Computed values

Formula & Space group & Theory & HSE06 Curie temperature by total-energy mapping [K] \\
\hline
Lu2Mn2O7 & Fd-3m & HSE06 fit to orders, Monte Carlo & 48 \\